## AlLi₄Mg₂Mn₂O₁₂Sc₃ (C2, No. 5)
r2SCAN+U results
ρ: 3.85 g/cm^3
energy relative to competing phases: 40 meV atom⁻¹

## HfIr₂O₁₂Sr₄Ta (P-1, No. 2)
r2SCAN results
ρ: 8.36 g/cm^3
energy relative to competing phases: 12 meV atom⁻¹
cohesion energy: 6.20 eV/atom
density of states at the Fermi energy: 0.29 per eV per atom

## GdNiSn₂ (Pnma, No. 62)
r2SCAN results
ρ: 8.58 g/cm^3
energy relative to competing phases: -24 meV atom⁻¹
cohesion energy: 4.38 eV/atom
density of states at the Fermi energy: 0.37 per eV per atom

## Co₂Si₃Y (P-3m1, No. 164)
r2SCAN results
ρ: 5.59 g/cm^3
energy relative to competing phases: 95 meV atom⁻¹
cohesion energy: 5.18 eV/atom
density of states at the Fermi energy: 0.37 per eV per atom

## O₅₀Si₂₄ (P4/mmm, No. 123)
r2SCAN results
ρ: 1.45 g/cm^3
energy relative to competing phases: 24 meV atom⁻¹
cohesion energy: 6.35 eV/atom

## Ta2Co3Al (P63/mmc)
r2SCAN results
ρ: 11.86 g/cm^3
energy relative to competing phases: 156 meV atom⁻¹
cohesion energy: 5.86 eV/atom
density of states at the Fermi energy: 0.74 per eV per atom

## Mg8Zr16N24H (P1), no spin
r2SCAN results
ρ: 5.92 g/cm^3
cohesion energy: 6.20 eV/atom
density of states at the Fermi energy: 0.164 per eV per atom

## Na₃O₁₉Ta₇ (P6₃/m, No. 176), without spin polarization
r2SCAN results
ρ: 7.88 g/cm^3
cohesion energy: 6.78 eV/atom

## CoGaS₃ (R3m, No. 160)
r2SCAN+rVV10 results
ρ: 4.22 g/cm^3
energy relative to competing phases: 70 meV atom⁻¹
cohesion energy: 4.06 eV/atom

## C₁₈Nb₁₃Yb₆ (R-3, No. 148)
LDA results
ρ: 9.41 g/cm^3
energy relative to competing phases: -17 meV atom⁻¹
density of states at the Fermi energy: 0.38 per eV per atom

## Hf₂Li₄O₅ (P1, No. 1)
r2SCAN results
ρ: 6.35 g/cm^3
cohesion energy: 5.65 eV/atom

## NiO₃V (P-1, No. 2)
r2SCAN+U results
ρ: 5.33 g/cm^3
energy relative to competing phases: 12 meV atom⁻¹

## Ca₃Ge₂Ir₃Lu₃PtSi₄ (Cm, No. 8)
r2SCAN results
ρ: 9.11 g/cm^3
energy relative to competing phases: 76 meV atom⁻¹
cohesion energy: 5.52 eV/atom
density of states at the Fermi energy: 0.25 per eV per atom

## TaW2Pd (P4/mmm)
r2SCAN results
ρ: 16.91 g/cm^3
energy relative to competing phases: 28 meV atom⁻¹
cohesion energy: 7.19 eV/atom
density of states at the Fermi energy: 0.38 per eV per atom

## Fe₂O₅Te (P-1, No. 2)
r2SCAN+U results
ρ: 4.98 g/cm^3
energy relative to competing phases: 86 meV atom⁻¹

## HoNi₄Zn (F-43m, No. 216)
r2SCAN results
ρ: 9.75 g/cm^3
energy relative to competing phases: -8 meV atom⁻¹
density of states at the Fermi energy: 0.62 per eV per atom